Simulation summary

According to AMSET (on r2SCAN's bands), Bi₃SbSe₆ (P2₁/m, No. 11) (wavelength: 430, thickness: 500, diameter: 20, bias: 1.2, gap: HSE06, bands: semilocal) has an electron mobility in the photodiode of 32.6 cm² V⁻¹ s⁻¹ and a hole mobility in the photodiode of 8.6 cm² V⁻¹ s⁻¹.
At the AMSET (on HSE06's bands) level, Ag₂BeSnTe₄ (I4̄, No. 82) shows an electron mobility in the photodiode of 297.6 cm² V⁻¹ s⁻¹ and a hole mobility in the photodiode of 131.1 cm² V⁻¹ s⁻¹.
At the AMSET (on HSE06's bands) level, LaTeI (Pnma, No. 62) (wavelength: 193, thickness: 2000, diameter: 50, bias: 3, gap: HSE06, bands: hse06) shows an electron mobility in the photodiode of 27.6 cm² V⁻¹ s⁻¹ and a hole mobility in the photodiode of 7.0 cm² V⁻¹ s⁻¹.
At the AMSET (on r2SCAN's bands) level, perovskite SrBiO₃ shows an electron mobility in the photodiode of 70.5 cm² V⁻¹ s⁻¹ and a hole mobility in the photodiode of 17.6 cm² V⁻¹ s⁻¹.
According to AMSET (on r2SCAN's bands), Ag4SiO4 (P42/n) has an electron mobility in the photodiode of 17.3 cm² V⁻¹ s⁻¹ and a hole mobility in the photodiode of 9.4 cm² V⁻¹ s⁻¹.
At the AMSET (on r2SCAN's bands) level, ordered Sc₀.₅Ga₀.₅N (Pmc2₁, No. 26) (wavelength: 266, thickness: 1000, diameter: 30, bias: 2, gap: HSE06, bands: semilocal) shows an electron mobility in the photodiode of 299.8 cm² V⁻¹ s⁻¹ and a hole mobility in the photodiode of 9.5 cm² V⁻¹ s⁻¹.
According to AMSET (on r2SCAN's bands), Ca₃ZnO₄ (Cm, No. 8) has an electron mobility in the photodiode of 41.0 cm² V⁻¹ s⁻¹ and a hole mobility in the photodiode of 3.2 cm² V⁻¹ s⁻¹.
According to AMSET (on r2SCAN's bands), BaZn2(BO3)2 (P212121) (wavelength: 213, thickness: 1000, diameter: 30, bias: 2, gap: G0W0, bands: semilocal) has an electron mobility in the photodiode of 15.6 cm² V⁻¹ s⁻¹ and a hole mobility in the photodiode of 0.1 cm² V⁻¹ s⁻¹.
At the AMSET (on HSE06's bands) level, BaYAgTe₃ (Cmcm, No. 63) shows an electron mobility in the photodiode of 26.8 cm² V⁻¹ s⁻¹ and a hole mobility in the photodiode of 49.2 cm² V⁻¹ s⁻¹.
According to AMSET (on r2SCAN's bands), KSbP₂Se₆ (P2₁, No. 4) (wavelength: 355, thickness: 2000, diameter: 80, bias: 5, gap: HSE06, bands: semilocal) has an electron mobility in the photodiode of 2.0 cm² V⁻¹ s⁻¹ and a hole mobility in the photodiode of 2.3 cm² V⁻¹ s⁻¹.
At the AMSET (on r2SCAN's bands) level, La₂Si₃O₉ (P6₃/m, No. 176) shows an electron mobility in the photodiode of 1.3 cm² V⁻¹ s⁻¹ and a hole mobility in the photodiode of 1.7 cm² V⁻¹ s⁻¹.
At the AMSET (on r2SCAN's bands) level, Zr3SiO8 (I-42m) shows an electron mobility in the photodiode of 4.5 cm² V⁻¹ s⁻¹ and a hole mobility in the photodiode of 2.8 cm² V⁻¹ s⁻¹.
At the AMSET (on r2SCAN's bands) level, monoclinic HfO₂ (P2₁/c, No. 14) shows an electron mobility in the photodiode of 23.2 cm² V⁻¹ s⁻¹ and a hole mobility in the photodiode of 10.5 cm² V⁻¹ s⁻¹.
According to AMSET (on r2SCAN's bands), NbSe₂Cl₂ (P1̄, No. 2) has an electron mobility in the photodiode of 13.7 cm² V⁻¹ s⁻¹ and a hole mobility in the photodiode of 7.1 cm² V⁻¹ s⁻¹.
At the AMSET (on r2SCAN's bands) level, CdGeTeO₆ (P312, No. 149) shows an electron mobility in the photodiode of 91.7 cm² V⁻¹ s⁻¹ and a hole mobility in the photodiode of 3.5 cm² V⁻¹ s⁻¹.
According to AMSET (on HSE06's bands), GaP has an electron mobility in the photodiode of 401.5 cm² V⁻¹ s⁻¹ and a hole mobility in the photodiode of 264.2 cm² V⁻¹ s⁻¹.
At the AMSET (on r2SCAN's bands) level, Ba₂YAg₅S₆ (C2/m, No. 12) shows an electron mobility in the photodiode of 24.7 cm² V⁻¹ s⁻¹ and a hole mobility in the photodiode of 9.4 cm² V⁻¹ s⁻¹.
At the AMSET (on HSE06's bands) level, CaGe₃Se₄ (Pm, No. 6) shows an electron mobility in the photodiode of 53.7 cm² V⁻¹ s⁻¹ and a hole mobility in the photodiode of 201.7 cm² V⁻¹ s⁻¹.
At the AMSET (on HSE06's bands) level, ordered Ba₁.₅Ca₁.₅SbN (P6₃/mmc, No. 194) shows an electron mobility in the photodiode of 26.3 cm² V⁻¹ s⁻¹ and a hole mobility in the photodiode of 56.2 cm² V⁻¹ s⁻¹.
At the AMSET (on r2SCAN's bands) level, ordered Hg₀.₇₅Zn₀.₂₅S (P4̄3m, No. 215) shows an electron mobility in the photodiode of 635.8 cm² V⁻¹ s⁻¹ and a hole mobility in the photodiode of 9.9 cm² V⁻¹ s⁻¹.
According to AMSET (on r2SCAN's bands), Bi2O3 (P-421c) has an electron mobility in the photodiode of 51.5 cm² V⁻¹ s⁻¹ and a hole mobility in the photodiode of 1.5 cm² V⁻¹ s⁻¹.
According to AMSET (on r2SCAN's bands), Pb₂Ga₂S₅ (Pbca, No. 61) has an electron mobility in the photodiode of 17.0 cm² V⁻¹ s⁻¹ and a hole mobility in the photodiode of 22.9 cm² V⁻¹ s⁻¹.
At the AMSET (on r2SCAN's bands) level, SnSe₂ (P2₁/c, No. 14) shows an electron mobility in the photodiode of 81.9 cm² V⁻¹ s⁻¹ and a hole mobility in the photodiode of 2.6 cm² V⁻¹ s⁻¹.
According to AMSET (on r2SCAN's bands), Ba₂Zr₃S₈ (C2/m, No. 12) has an electron mobility in the photodiode of 9.1 cm² V⁻¹ s⁻¹ and a hole mobility in the photodiode of 4.0 cm² V⁻¹ s⁻¹.
According to AMSET (on r2SCAN's bands), Ba₃SiO₅ (I4/mcm, No. 140) has an electron mobility in the photodiode of 2.7 cm² V⁻¹ s⁻¹ and a hole mobility in the photodiode of 2.7 cm² V⁻¹ s⁻¹.
According to AMSET (on r2SCAN's bands), CsScW₂O₈ (P3̄m1, No. 164) has an electron mobility in the photodiode of 8.6 cm² V⁻¹ s⁻¹ and a hole mobility in the photodiode of 1.7 cm² V⁻¹ s⁻¹.
At the AMSET (on HSE06's bands) level, AgCuHgSiS₄ (I4̄, No. 82) shows an electron mobility in the photodiode of 121.3 cm² V⁻¹ s⁻¹ and a hole mobility in the photodiode of 10.4 cm² V⁻¹ s⁻¹.
According to AMSET (on r2SCAN's bands), Pb₄SiS₆ (Cc, No. 9) has an electron mobility in the photodiode of 18.3 cm² V⁻¹ s⁻¹ and a hole mobility in the photodiode of 3.9 cm² V⁻¹ s⁻¹.
At the AMSET (on r2SCAN's bands) level, PbS₂ (R3̄m, No. 166) (wavelength: 355, thickness: 2000, diameter: 80, bias: 5, gap: HSE06, bands: semilocal, permittivity: 17) (remark: with an input set by hand) shows an electron mobility in the photodiode of 125.6 cm² V⁻¹ s⁻¹ and a hole mobility in the photodiode of 16.8 cm² V⁻¹ s⁻¹.
At the AMSET (on r2SCAN's bands) level, AgCu₂NbSe₄ (P4̄2m, No. 111) shows an electron mobility in the photodiode of 81.5 cm² V⁻¹ s⁻¹ and a hole mobility in the photodiode of 164.2 cm² V⁻¹ s⁻¹.
According to AMSET (on r2SCAN's bands), brownmillerite-type Ca₂Al₂O₅ (wavelength: 193, thickness: 2000, diameter: 80, bias: 5, gap: G0W0, bands: semilocal) has an electron mobility in the photodiode of 69.5 cm² V⁻¹ s⁻¹ and a hole mobility in the photodiode of 14.7 cm² V⁻¹ s⁻¹.
According to AMSET (on HSE06's bands), AgMgGaSe3 (Cm) has an electron mobility in the photodiode of 341.4 cm² V⁻¹ s⁻¹ and a hole mobility in the photodiode of 28.1 cm² V⁻¹ s⁻¹.